Computed values

Formula	Symmetry	Theory	Remark	Energy relative to the composition-weighted average of SrSi₂ and CaSi₂ in their I41/amd forms [meV atom⁻¹]
Ca₃SrSi₈	C222, no. 21	PBE+D3(BJ)	doubtful: it includes the strain energy of another functional's geometry	5.027